Crystal; Space group; Case; Method; Calculated energy band gap [eV]; measured
scandium copper rhodium silicide (ScCuRhSi2); F222, no. 22; -; BEEF-vdW; 0.00; -
MgZn2S3; P3m1; +1% biaxial strain in the (0001) plane; DFT-HSE06; 3.35; -
CaB2SiO6; R-3, no. 148; -; TASK; 8.06; -
LaBiIn2O6; Imm2; -; DFT-PBEsol; 2.76; -
magnesium bromide (MgBr2); R-3m, no. 166; -; HSE06+D3(BJ); 5.63; MgBr2 (P-3m1): band gap = 8.2 eV
intermetallic ScMo5; C2/m, no. 12; -0.75% biaxial strain in the (001) plane; DFT-PBEsol; 0.00; -
Ga6N4PAs; P3m1; -; DFT-HSE06; 0.00; -
ScSeO3Cl; P2_1/m, no. 11; -; WC; 3.78; -
ilmenite-type NaNbO3; R-3; +1% biaxial strain in the (0001) plane; PBE0; 6.36; unstrained NaNbO3 (orthorhombic perovskite, Pbcm): band gap = 3.45 eV
aluminum bismuth oxide (AlBiO3); C2/m, no. 12; +1% biaxial strain in the (001) plane; evGW0@r2SCAN; 4.22; -
ordered Mg0.25Zn0.25Cd0.5Te; Cm, no. 8; -1.5% biaxial strain in the (010) plane; PBEsol+D3(BJ); 0.98; -
Pb6SiO8; F-43m, no. 216; -; DFT-HSE06; 3.13; -
rubidium silicide (RbSi); P3m1, no. 156; -; HSE06+D3(BJ); 0.00; -
intermetallic PdAl2; P-62m, no. 189; -; PBEsol+DMFT; 0.00; -
Ru4Cu3NiP4; P-43m; -; r2SCAN+rVV10; 0.00; -
intermetallic CaCd5; P6/mmm, no. 191; on the lattice of CaAu5; PBEsol+SOC; 0.00; -